DFT results

Compound & Functional & Remark & Migration barrier along the easiest direction, referenced to bulk [eV] & Migration barrier in the easiest direction minus the bulk's, plus the segregation energy [eV] \\
\hline
diffusion of the pair of substitutional Ru and a vacancy on Al sites along the Σ3 (112)[1-10] symmetric tilt grain boundary in CsCl-type RhAl & RPBE & not checked against measurements; the defect's lowest form includes an antisite, and might come apart; a path might leave an antisite behind; not relaxed in its magnetic state; a lower path may exist & -0.55 & -1.55 \\
diffusion of the interstitial Cl along the (11-22) twin boundary in WC-type TaN & r2SCAN & not checked against measurements; the defect's lowest form includes an antisite, and might come apart; some host atoms leave their sites in the lowest form & -3.73 & -12.95 \\